PBEsol gives ClSSrTl (R3m) a C13 of 13.49 GPa, a C33 of 23.70 GPa, a C44 of 8.83 GPa, a Poisson's ratio from the Hill-averaged bulk and shear moduli of 0.283, a longitudinal sound speed in the polycrystalline material of 2.676 km s⁻¹ and a polycrystalline shear wave velocity of 1.472 km s⁻¹.

PBEsol gives Br2Cl4Cs2S (I4/mmm) a C13 of 8.06 GPa, a C33 of 15.77 GPa, a C44 of 7.58 GPa, a Poisson's ratio from the Hill-averaged bulk and shear moduli of 0.260, a longitudinal sound speed in the polycrystalline material of 2.369 km s⁻¹ and a polycrystalline shear wave velocity of 1.350 km s⁻¹.